Compound	Space group	Case	Method	Remark	Formation energy [eV]
HMnNiO3	Cmc21, orthorhombic	Vac_{Ni}^0 defect, supercell size: 24 atoms, reference: pure elements	r2SCAN	-	2.52
HfTiFe2Ir2Ga2	P-4m2	neutral Hf-on-Ti antisite, 32-atom cell, from the pure elements	r2SCAN	-	0.33
Cs2ZrBr5I	I4mm	neutral Li interstitial, 36-atom cell, from the pure elements	r²SCAN+rVV10	doubtful	-0.79
Mg-Mn-Au compound MgMnAu14	P4/mmm, tetragonal	Mg_{Au}^0 defect (site 3 of 5), supercell size: 32 atoms, reference: pure elements	PBEsol	-	-1.62
Ba-Au-Cu compound Ba2AuCu	Amm2, orthorhombic	Vac_{Au}^0 defect, supercell size: 24 atoms, reference: pure elements	PBEsol	-	1.69
K2NaInAs2	C2/c	neutral In-on-K antisite, 24-atom cell, from the pure elements	LAK	doubtful: it includes the strain energy of another functional's geometry	1.33
calcium bismuth arsenide Ca2BiAs	P4/mmm, tetragonal	Vac_{Bi}^0 defect, supercell size: 32 atoms, reference: pure elements	HSE06	doubtful: it includes the strain energy of another functional's geometry	1.07
SiAs	-	Vac_{Si}^0 defect (site 2 of 3) in a sheet, in the arsenic-rich limit, using a cell of 36 atoms	LDA	doubtful: it includes the strain energy of another functional's geometry	2.10
rubidium rhodium fluoride Rb2RhF6	P-3m1, trigonal	Li_{i}^0 defect, supercell size: 27 atoms, reference: pure elements	HSE06	doubtful: it includes the strain energy of another functional's geometry	-3.81
La-Cu-Zn-Ga compound La2CuZn4Ga3	P-4m2, tetragonal	Vac_{Ga}^0 defect (4-fold site), supercell size: 30 atoms, reference: pure elements	HSE06	doubtful: it includes the strain energy of another functional's geometry	1.66
alpha-FeSO4	Cmcm, orthorhombic	Fe_{S}^0 defect, supercell size: 36 atoms, reference: pure elements	PBEsol	doubtful: it relaxed to a cell whose proportions differ from the given one's by over 8%	-0.43
iridium platinum germanide Ir3PtGe4	Pm, monoclinic	Vac_{Pt}^0 defect, supercell size: 32 atoms, reference: pure elements	r2SCAN	-	1.54
sodium tin bromide Na2SnBr4	Cmmm, orthorhombic	Sn_{i}^0 defect, supercell size: 28 atoms, reference: pure elements	r²SCAN+rVV10	-	2.16
zirconium titanium cobalt selenide Zr3Ti3CoSe2	P31m, trigonal	Vac_{Se}^0 defect, supercell size: 27 atoms, reference: pure elements	PBEsol	-	4.74
zirconium copper phosphide Zr2Cu2P3	P-1, triclinic	Vac_{Cu}^0 defect (6-fold site), supercell size: 28 atoms, reference: pure elements	PBEsol	-	0.48
titanium cadmium carbide Ti2CdC	P63/mmc, hexagonal	Vac_{Ti}^0 defect, supercell size: 32 atoms, reference: pure elements	PBEsol	-	4.62
HfZrCGe	P-6m2, hexagonal	Vac_{C}^0 defect, supercell size: 32 atoms, reference: pure elements	PET-MAD-S 1.6 (machine-learned potential)	-	3.46
FePtPdNi	I-4m2	neutral Ni-on-Pd antisite, 32-atom cell, from the pure elements	r²SCAN+rVV10	doubtful: it includes the strain energy of another functional's geometry	0.11
CdHgZn2Se4	P-42m	neutral Hg vacancy, 32-atom cell, from the pure elements	r2SCAN	doubtful: it includes the strain energy of another functional's geometry	2.29
Ca-Cu-Zn compound CaCu2Zn2	I4/mmm, tetragonal	Vac_{Zn}^0 defect (5-fold site), supercell size: 30 atoms, reference: pure elements	r2SCAN	-	0.84
tantalum niobium phosphide TaNb2P3	Cm, monoclinic	Vac_{Nb}^0 defect (site 4 of 4), supercell size: 48 atoms, reference: pure elements	HSE06	doubtful: it includes the strain energy of another functional's geometry	5.26
Co2Pt3Ni	P-3	neutral Ni vacancy, 36-atom cell, from the pure elements	SevenNet-l3i5 (machine-learned potential)	-	0.61
Ti2TaC2N	P-3m1	neutral Ta vacancy, 24-atom cell, from the pure elements	SevenNet-0 (machine-learned potential)	-	4.23
In5P3Sb2	C2, monoclinic	Vac_{Sb}^0 defect, supercell size: 30 atoms, reference: pure elements	PET-MAD-S 1.6 (machine-learned potential)	-	2.53
ZrNiGe2	P4/nmm	neutral Zr vacancy, 32-atom cell, from the pure elements	HSE06	doubtful: it includes the strain energy of another functional's geometry	4.13
Ga5N4As	R3m	neutral O interstitial, 30-atom cell, from the pure elements	r2SCAN	doubtful: a reported test of magnetic order or of stability may not show what is said of it	-1.33
Rh-Pd compound RhPd4	R-3m, rhombohedral	Vac_{Pd}^0 defect (next to 12 Pd), in the palladium-rich limit, using a cell of 35 atoms	r2SCAN	-	1.27
Ti-Ta-W compound TiTa6W5	Immm, orthorhombic	Ti_{W}^0 defect (site 1 of 3), supercell size: 24 atoms, reference: pure elements	r2SCAN	-	0.37
Au-Zn-In compound Au2Zn2In	I4/mmm, tetragonal	Zn_{In}^0 defect, supercell size: 25 atoms, reference: pure elements	HSE06	doubtful: it includes the strain energy of another functional's geometry	0.29
In7GaSe6S2	P1	neutral In vacancy (site 5 of 7), 32-atom cell, from the pure elements	r²SCAN+rVV10	doubtful: it includes the strain energy of another functional's geometry	2.53
Ti-Cu-Zn compound Ti6CuZn	P4/mmm, tetragonal	Vac_{Ti}^0 defect (next to 8 Ti and 4 Zn), supercell size: 32 atoms, reference: pure elements	HSE06	doubtful: it includes the strain energy of another functional's geometry	2.23
In2Ga4PAs5	Cm, monoclinic	Vac_{Ga}^0 defect (site 3 of 4), supercell size: 36 atoms, reference: pure elements	r²SCAN+D3(BJ)-ATM	-	3.99